Calculated properties

Within DD-RSH-CAM with spin-orbit coupling, TiSn2O6 (titanium tin oxide) [#136] is found to have a calculated VBM–CBM gap of 4.9 eV.